We ran HSE06 on a two-dimensional crystal of PbMn2Br6 and found that its ionization potential is 7.51 eV. We ran r2SCAN on the CuBiO3(001) surface (space group P2_1/c, No. 14) (film thickness 16.7 Å) and found that its ionization potential is 5.59 eV.